DFT results

formula, case, method, remark, "initial-state part of the N 1s shift (relative to N bonded to H and 2 C in gaseous HNMe2, after adding the adsorbate-free surface's work function) [eV]"
"TiN(111) covered by 2/3 ML O + 1/3 ML OH, both on the N sites that continue the bulk lattice", "N atom (in C2H8N, which has no bond to the surface; bonded to 2 H and 2 C; donating 2 H bonds to O) of reacted HNMe2 (turned into C2H8N (with H from the slab, with no bond to the surface)), surface coverage 1.08 nm⁻²", r2SCAN ΔSCF on r2SCAN+rVV10 geometries, not checked against measurements; an idealized termination; other products may be lower, 3.27